Simulation summary

With r2SCAN, against HSE06's band edges, we obtain for nitrogen on the oxygen site in ScY₃O₆ (Ia3̄) a classical capture barrier of 1.07 eV and an acceptor-related emission peak energy of 2.02 eV.

Calculations on nitrogen on the oxygen site in bixbyite In₂O₃ with r2SCAN, against HSE06's band edges yield a classical capture barrier of 0.51 eV and an acceptor-related emission peak energy of 1.25 eV.

Calculations on nitrogen on the oxygen site in V₂Zn₄O₉ (P2₁) with r2SCAN, against HSE06's band edges yield a classical capture barrier of 0.35 eV and an acceptor-related emission peak energy of 1.20 eV.

Calculations on nitrogen on the oxygen site in ordered PbZr₀.₆Ti₀.₄O₃ (Cm) with r2SCAN, against HSE06's band edges yield a classical capture barrier of 0.76 eV and an acceptor-related emission peak energy of 1.77 eV.

With r2SCAN, against HSE06's band edges, we obtain for nitrogen on the oxygen site in Y₂Ba₃O₆ (I4/mmm) a classical capture barrier of 0.36 eV and an acceptor-related emission peak energy of 1.19 eV.